DFT results

Cu2NbNi [F-43m]
functional: r²SCAN
volume: 13 Å³/atom